Computed values

| compound | space group | functional | result |
|---|---|---|---|
| Ba4AsH5 | C2/m | r²SCAN+rVV10 | nearest-neighbour Ba–H distance 2.57 angstrom; nearest-neighbour Ba–As distance 3.13 angstrom |
| Cl4FeH | P21/m, no. 11 | r²SCAN+U+rVV10 | nearest-neighbour H–Cl distance 1.29 angstrom; nearest-neighbour Fe–Cl distance 2.15 angstrom |
| europium orthoniobate (EuNbO4) | C2/c, no. 15 | r2SCAN | nearest-neighbour Nb–O distance 1.85 angstrom; nearest-neighbour Eu–O distance 2.37 angstrom |
| CuC2O2N2H10Cl2 | P-1, no. 2 | r²SCAN+rVV10 | nearest-neighbour N–H distance 1.03 angstrom; nearest-neighbour H–C distance 1.09 angstrom; nearest-neighbour N–O distance 1.42 angstrom; nearest-neighbour N–Cu distance 1.99 angstrom; nearest-neighbour Cu–Cl distance 2.32 angstrom |